Computed values

Ta3Pt (space group Pm-3n), Pd substituting for Pt, 1 in 8 / DFT-r2SCAN / density of states within about 0.4 eV of the Fermi energy 0.954 states/eV per atom
Ca3Mg3In2 (space group P-62m), neutral In vacancy, 24-atom cell, from the pure elements / MS0 (remark: doubtful: it includes the strain energy of another functional's geometry) / formation enthalpy 1.3 eV
AgCu₉(110) slab (space group No. 47), 8.3 Å film / r²SCAN+rVV10 / surface energy per unit area 1.7 J m⁻²
MnCu3Al6 (space group P3m1) / PBEsol+DMFT / largest lasting magnetic moment of any d shell in the paramagnetic regime 1.411 μ_B / maximum equal-time d-shell moment 2.275 μ_B / mass enhancement m*/m 2.418
Zn₄O₃S(100) slab (space group No. 121), 9.6 Å film / BLYP / valence band maximum below the vacuum level 4.0 eV
W2MoSe4Te2 (space group Cm) / HSE06+D3 / volume per atom 22 A^3/atom
Zn₈S₄Se₃Te (space group No. 156) / r²SCAN50 / calculated largest energy gap near the Fermi level 3.632 eV / calculated electronic gap between occupied and empty levels 3.632 eV
CoCuAgAl₂ (space group No. 63) / WC (remark: doubtful: it includes the strain energy of another functional's geometry) / mixing enthalpy with respect to I4/mmm CoCu₂Al₂ and I4/mmm CoAg₂Al₂ 28.17 meV/atom